Task: estimate the r2SCAN+D3(BJ) result for MoTa<sub>2</sub>S<sub>5</sub>Se [Cm].
Answer: ΔE<sub>f</sub> -1.14 eV/atom

Task: estimate the DFT-HSE06 result for Ge5Si [P-62m].
Answer: ΔE<sub>f</sub> 0.02 eV/atom